Compound; Space group; Case; Method; Remark; ω_max(Γ) [cm-1]
WMo3Se4Te4; P3m1; +3.38% shear strain between [1-100] and [11-20]; r2SCAN+D3(BJ); without LO-TO splitting; 343
ordered Mg0.5Zn0.5S; Pna21; -0.5% biaxial strain in the (001) plane; PBEsol; without LO-TO splitting; 361
ordered In0.8Al0.2P0.2As0.8; Imm2; at 4.5 GPa; r²SCAN; without LO-TO splitting; 373
zinc silicate (Zn2SiO4); Pbam; -; PET-MAD-S 1.6+D3(BJ) (machine-learned potential); without LO-TO splitting; 842
CaSn2; P-3m1; -; PBEsol; without LO-TO splitting; 159
NaLiZnSe2; P3m1; -; PBEsol; without LO-TO splitting; 386
F6LiRu; P312; -; SevenNet-0 (machine-learned potential); without LO-TO splitting; 604
ordered Sr2.5Ca0.5Ag2Zn; C2/m; at 8 GPa; SevenNet-0 (machine-learned potential); without LO-TO splitting; 175
Ag2In; Cmcm; -0.75% biaxial strain in the (001) plane; r²SCAN; "doubtful: the k-mesh, or the interpolation on it, may be too coarse; without LO-TO splitting"; 159
Cu2NiSr; R3m; -; HSE06; without LO-TO splitting; 236
antifluorite rubidium telluride; Fm-3m; -; r²SCAN; without LO-TO splitting; 83
ordered In0.2Al0.8P; R3m; -; GFN1-xTB (tight binding); without LO-TO splitting; 409